First-principles data

ordered Mg₀.₅Cd₀.₅S₀.₅Se₀.₅ (Pm), neutral Cd vacancy (VCd) (next to 1 S and 3 Se), 32-atom cell, μi = μi(pure element) by r2SCAN meta-GGA => energy of formation 3.95 eV
RhCu₄ (I4/m) by BEEF-vdW => electronic DOS in a window of about ±0.4 eV centered on the Fermi energy 0.586 states/eV per atom
Li4OBr2 (I4/mmm), (100) surface, 9.7 Å film by r2SCAN meta-GGA => surface formation energy 0.42 J/m2
Ga₃Al₄P₇ (R3), neutral P antisite on the Al site (PAl) (site 2 of 2), 28-atom cell, μi = μi(pure element) by GGA-PBEsol => energy of formation 2.97 eV
Ta₃Ru₄Al (P4/mmm), Zn dopant on an Al site (ZnAl), on 1 of 4 sublattice sites by GGA-PBEsol => electronic DOS in a window of about ±0.4 eV centered on the Fermi energy 0.651 states/eV per atom
Ta₃W₅C₃N₅ (Pm), neutral N vacancy (VN) (site 3 of 5), 32-atom cell, μi = μi(pure element) by r2SCAN meta-GGA => energy of formation 1.83 eV
Mg₂Ir₃Zn₃ (Amm2), neutral N at an interstitial site (Nᵢ), cell size N_atoms = 24 by HSE06 hybrid DFT => electronic DOS in a window of about ±0.4 eV centered on the Fermi energy 0.325 states/eV per atom
Zr₃Nb₂N₅(1 0 0) (C2/m), t_film = 13.8 Å by HSE06 hybrid DFT => work function 4.67 eV
CoCuInSb (Pmn2₁) by HSE06 hybrid DFT => volume 16.6 A^3/atom
ScNiP(1 0 0) (Pnma), t_film = 12.5 Å by PET-OMat-S (machine-learned potential) => surface formation energy 1.90 J/m2
ordered Mg₀.₂₅Cd₀.₇₅S₀.₃₇₅Se₀.₆₂₅ (Cm), neutral Cd vacancy (VCd) (site 3 of 6), cell size N_atoms = 32 by HSE06 hybrid DFT => theoretical widest gap in the density of states around EF 2.030 eV, theoretical HOMO-LUMO energy gap ΔEHL 0.000 eV
Ta2VMn3 (P63/mmc) by GGA-PBEsol => electronic DOS in a window of about ±0.4 eV centered on the Fermi energy 1.313 states/eV per atom, spin polarization near EF 10.33 %, maximum site-projected spin moment 0.634 Bohr magnetons